Simulation summary

crystal; space group; functional; remark; highest zone-center phonon frequency [cm⁻¹]
AlBiSe2Te; #160; PET-MAD-S 1.6+D3(BJ) (machine-learned potential); without LO-TO splitting; 306
Al2YN3; #71; rev-vdW-DF2; without LO-TO splitting; 646